## a-In-Zn-O (cation ratio In:Zn = 1:3), O atom (neighbours Zn at 1.97 Å (which has 4 O), Zn at 2.02 Å (4 O), Zn at 2.04 Å (4 O), In at 2.22 Å (6 O)), defect-free, melt-quenched sample 5, broadened by 1 eV, energy scale aligned to the experimental peak of ZnO
LAK with a full core hole on r2SCAN geometries results
remark: such values missed their lab check; a learned potential made the glass
onset of the O K-edge absorption (where the cross-section reaches 0.25 Mb): 531.93 eV
centroid of the O K-edge absorption (over 528 to 548 eV): 538.13 eV
peak energy of the O K-edge absorption (1st of 2 peaks): 535.2 eV
peak energy of the O K-edge absorption (2nd of 2 peaks): 545.2 eV

## amorphous InGaZnO4 (cooled at 270 K/ps), O atom (neighbours Zn at 1.91 Å (which has 4 O), In at 2.10 Å (5 O), Zn at 2.14 Å (5 O), In at 2.31 Å (5 O)), defect-free, quenched sample 7, 1 eV broadening, energy scale calibrated to ZnO's measured peak
r2SCAN with a full core hole results
remark: such values missed their lab check; a learned potential made the glass
onset of the O K-edge absorption (where the cross-section reaches 0.25 Mb): 531.27 eV
centroid of the O K-edge absorption (over 528 to 548 eV): 538.47 eV
peak energy of the O K-edge absorption (1st of 2 peaks): 535.3 eV
peak energy of the O K-edge absorption (2nd of 2 peaks): 538.4 eV